DFT results

[r2SCAN+SOC] CoTe [#194], -1.5% biaxial strain in the (0001) plane: calculated band gap = 0.0 eV
[PBEsol+U] CdCoF4 [#65]: mean electron effective mass = 0.47 electron masses
[DFT-PBEsol] Cd2AsBr [#156]: lowest optical phonon at the zone centre (negative if imaginary) = 30.74 cm⁻¹
[DFT-PBEsol] CuInW2O8 [P2], +2% uniaxial strain along [001], other dimensions held (remark: doubtful): mean electron effective mass = 2.16 electron masses
[DFT (LDA)] HfZrO4 [#7], +2% biaxial strain in the (100) plane, other dimensions held: mean distance to the nearest neighbour = 2.080 Å, shortest distance from O to its first shell of neighbours = 2.043 Å, longest distance from O to its first shell of neighbours = 2.289 Å
[DFT-PBEsol] W3S4Se2, 2D form, +1.2% biaxial strain in its plane (remark: doubtful): electron affinity = 3.6 eV
[DFT-HSE06] CdSn5S6 [#35]: calculated band gap = 0.6 eV
[DFT-HSE06] Bi2O2Se [I4/mmm]: calculated band gap = 1.1 eV